DFT results

Task: estimate the GGA-PBEsol result for the (1 0 0) V₅Ge surface in Cmmm, orthorhombic (thickness t = 8.2 Å).
Answer: density of states within about 0.2 eV of the Fermi level 1.006 states/eV per atom

Q: What does rVV10 give for the (11-20) K₃Cl₂I surface in P-3m1, trigonal (thickness t = 11.4 Å)?
A: The electron affinity is 2.0 eV.

Task: estimate the DFT-LDA result for ZrFeNi₂Pd₂ in Imm2, orthorhombic.
Answer: density of states within about 0.4 eV of the Fermi level 1.133 states/eV per atom, spin polarisation near the Fermi level -58.40 % and largest spin moment on one atom 2.990 μB

Q: What does PET-MAD-S 1.6 (machine-learned potential) give for the (1 1 0) Hf₅Se₄ surface in I4/m, tetragonal (thickness t = 21.9 Å)?
A: The surface energy is 0.7 J/m2.

Q: What does r²SCAN give for a neutral Pb-on-Ba antisite in Ba2PbB6O12 in R-3 (42-atom cell, from the pure elements)?
A: The formation energy is 4.8 eV.

Task: estimate the PET-OMat-S (machine-learned potential) result for MnFe₃Pt₄Ni₅ in Cm, monoclinic.
Answer: volume 13 Å³/atom

Task: estimate the vdW-DF2 result for a 2D sheet of Pt₂SSe₃ in Pm, monoclinic (1L) (remark: doubtful).
Answer: ionization potential 6.2 eV

Task: estimate the evGW@r²SCAN result for GaAlInN3 in Cc.
Answer: calculated band gap 2.8 eV

Task: estimate the r²SCAN result for the (0 0 1) Ti₅MnPt₆ surface in Immm, orthorhombic (thickness t = 5.9 Å) (remark: doubtful).
Answer: mean distance to the nearest neighbour 2.724 Å, distance between the film's outermost nuclei 4.202 Å and shortest distance between two atoms 2.679 Å

Task: estimate the r²SCAN result for a neutral Zn-on-Te antisite (site 8 of 10) in MgCdZn8Te10 in P1 (40-atom cell, from the pure elements) (remark: doubtful).
Answer: formation energy 3.6 eV

Task: estimate the r²SCAN result for the (11-20) TiMo₂RuN₄ surface in P-3m1, trigonal (thickness t = 5.7 Å).
Answer: mean distance to the nearest neighbour 2.016 Å, distance between the film's outermost nuclei 4.248 Å and shortest distance between two atoms 1.981 Å

Q: What does N12 give for CuIn₂S₂Se₂ in C2, monoclinic?
A: The density of states within about 0.4 eV of the Fermi level is 0.665 states/eV per atom.